First-principles data

We ran r²SCAN on the Au_Si defect in β-silicon nitride in P6₃/m (charge -1) (remark: the ground state's spin is unsure) and found that its q_Bader(N) averaged over 2 atoms 2.0 Å from the defect center is -1.90 e, its q_Bader(N) for one atom 2.1 Å from the defect center is -1.94 e, its q_Bader(N) for one atom 2.2 Å from the defect center is -2.07 e, its q_Bader(Si) for one atom 2.7 Å from the defect center is 3.08 e, its q_Bader(N) for one atom 2.8 Å from the defect center is -2.25 e and its q_Bader(Si) for one atom 2.8 Å from the defect center is 3.08 e.